Computed values

Compound  Symmetry  Case  Functional  Remark  Energy of formation [eV]
Pt3ZrTeSe7  P3m1  neutral zirconium self-interstitial (Zr_i), 36-atom cell, from the pure elements  r2SCAN+SOC  doubtful: it includes the strain energy of another functional's geometry  -1.3
Ge6C  R3m  neutral Ge vacancy (site 4 of 12), 42-atom cell, C-rich  r2SCAN  -  2.5
Co2PtNi2Al5  P4mm  neutral Pt-on-Co antisite (site 2 of 2), 40-atom cell, from the pure elements  PBEsol  -  -0.6
Zr2Ru12Si7  P-6  neutral silicon-site vacancy (V_Si) (3-fold site), 42-atom cell, from the pure elements  HSE06  doubtful: it includes the strain energy of another functional's geometry  2.7
ZnSbI  Cmcm  neutral Zn interstitial, 30-atom cell, from the pure elements  PET-OMat-S+D3(BJ) (machine-learned potential)  -  1.4
ordered CdS0.5Se0.5  I2_12_12_1  neutral selenium-site vacancy (V_Se) (site 1 of 2), 32-atom cell, from the pure elements  HSE06  -  3.0
Hf2GeAs3  P-4m2  neutral arsenic-site vacancy (V_As) (5-fold site), 24-atom cell, from the pure elements  AM05  doubtful: it includes the strain energy of another functional's geometry  2.7
Ga7PAs2Sb4  Imm2  neutral P-on-As antisite (site 1 of 2), 28-atom cell, from the pure elements  SevenNet-l3i5 (machine-learned potential)  -  -0.1
CaAlB3O7  Cmme  neutral aluminum antisite on the boron site (Al_B) (site 2 of 2), 48-atom cell, from the pure elements  PBEsol  -  0.6
Hf2TiS2Se4  P-3m1  neutral Ti-on-Hf antisite, 36-atom cell, from the pure elements  LDA  doubtful: it includes the strain energy of another functional's geometry  0.6
Ag4SnBi  F-43m  neutral Sn vacancy, 24-atom cell, from the pure elements  HSE06  doubtful: it includes the strain energy of another functional's geometry  0.5
Ga3N2P  P3m1  neutral gallium-site vacancy (V_Ga) (next to 3 N), 24-atom cell, from the pure elements  PET-OMAD-S (machine-learned potential)  -  4.6